DFT results

formula, symmetry, case, method, remark, result
wurtz-stannite ZnCu2SiS4, -, -, r²SCAN, -, formation energy from the elements -0.70 eV atom⁻¹
B19 WIr, -, -, LDA, -, calculated bandgap 0.00 eV
monoclinic Ca3Ta2O8, C2/m, same cell size and shape as Ca3V2O8, GGA-PBEsol, without LO-TO splitting, maximum zone-center phonon frequency (no LO-TO splitting) 963 cm-1
In6NP5, P3m1, -, GGA-PBEsol, -, volume per atom 23.7 A^3/atom